First-principles data

trigonal ScBi3Sb2Se9 (P3m1) was studied in HSE06+D3, where its calculated VBM–CBM gap equals 0.68 eV.
Within Hartree-Fock, monoclinic LaAlTeSe (Pm) (uniaxial [010] strain of -0.75%) is found to have a calculated VBM–CBM gap of 5.32 eV.